tetragonal ScCoRu2C (space group P4/mmm) by r²SCAN -> unscreened Drude plasma energy 3.11 eV, smallest principal Drude plasma energy ħω_p 2.95 eV, lowest bulk plasmon energy 14.02 eV, solar energy absorption of an opaque layer 48 %, luminous transmittance T_lum for a 10 nm thin film 19 %, hyperbolic window width 0.00 eV
rhombohedral Rb2MgCdCl6 (space group R-3m) by r²SCAN+rVV10 shifted to the HSE06 gap -> refractive index n (λ → ∞) 1.69, high-frequency relative permittivity 2.87, RI at 589 nm 1.72, Δn (long-wavelength limit) 0.008, birefringence at 589 nm 0.008, Abbe value 45
orthorhombic TaCoSi (space group Pnma) by r²SCAN -> ρλ along the worst axis 75.7 ×10⁻¹⁶ Ω m²
tetragonal BaCaAl (space group I4mm) by r²SCAN -> formation enthalpy -0.12 eV/atom